First-principles data

We ran AM05 on Na3WO3F3 (R3) and found that its me* is 2.44 m_0.
When Cs2MoOBr5 (I4mm) is calculated with N12-SX, the me* is 1.69 m_0.
When CuIn4AlSe8 (P-42m) is calculated with HISS+SOC, the me* is 0.17 m_0.
We ran PBEsol on Mg3ZnSe4 (R-3m) and found that its me* is 0.26 m_0.